Calculated properties

Cs2CdSeSO6 in R3m
functional: LAK
average volume per atom: 18.5 Å3/atom